Simulation summary

Calculations on MgZn2BN3 (space group P6_3mc) with an independent-particle absorption spectrum (r2SCAN+rVV10, shifted to HSE06's gap) yield a birefringence at a wavelength of 589 nm of 0.020, a real part of the complex refractive index at 589 nm of 2.23 and a calculated absorption onset relative to the band gap of 0.05 eV.
Calculations on KAuS2 (space group C2/m) with an independent-particle absorption spectrum (r2SCAN+rVV10, shifted to HSE06's gap) yield a birefringence at a wavelength of 589 nm of 1.444, a real part of the complex refractive index at 589 nm of 2.69 and a calculated absorption onset relative to the band gap of 1.11 eV.
With an independent-particle absorption spectrum (r2SCAN, shifted to HSE06's gap), we obtain for cesium trifluoride (space group I4/mcm) a birefringence at a wavelength of 589 nm of 0.515, a real part of the complex refractive index at 589 nm of 1.77 and a calculated absorption onset relative to the band gap of 0.05 eV.
With an independent-particle absorption spectrum (r2SCAN, shifted to HSE06's gap), we obtain for Ag2Mo2O7 (space group P-1) a birefringence at a wavelength of 589 nm of 0.132, a real part of the complex refractive index at 589 nm of 2.50 and a calculated absorption onset relative to the band gap of 0.10 eV.
With an independent-particle absorption spectrum (r2SCAN, shifted to HSE06's gap), we obtain for Ba2ZnMoO6 (space group Fm-3m) a birefringence at a wavelength of 589 nm of 0.000, a real part of the complex refractive index at 589 nm of 2.34 and a calculated absorption onset relative to the band gap of 0.24 eV.
Calculations on Sb4O5 (space group Imm2) with an independent-particle absorption spectrum (r2SCAN, shifted to HSE06's gap) yield a birefringence at a wavelength of 589 nm of 0.008, a real part of the complex refractive index at 589 nm of 2.29 and a calculated absorption onset relative to the band gap of 0.08 eV.
Calculations on Ca3Ti2ON4 (space group Immm) with an independent-particle absorption spectrum (r2SCAN+rVV10, shifted to HSE06's gap) yield a birefringence at a wavelength of 589 nm of 0.152, a real part of the complex refractive index at 589 nm of 2.71 and a calculated absorption onset relative to the band gap of 0.01 eV.
Calculations on Tc2O5F4 (space group P-1) with an independent-particle absorption spectrum (r2SCAN+rVV10, shifted to HSE06's gap) yield a birefringence at a wavelength of 589 nm of 0.397, a real part of the complex refractive index at 589 nm of 2.35 and a calculated absorption onset relative to the band gap of 0.10 eV.